| compound | space group | method | density of states within about 0.2 eV of the Fermi level [states/eV per atom] | spin polarisation near the Fermi level [%] | largest spin moment on one atom [μB] |
|---|---|---|---|---|---|
| Fe3Pt2Ni3 | P-4m2 | DFT (PBE) | 0.959 | -61.32 | 2.890 |